Pb3SSe2 (space group I4/mmm) / MS2 (remark: doubtful: it includes the strain energy of another functional's geometry) / E$_f$: -0.51 eV/atom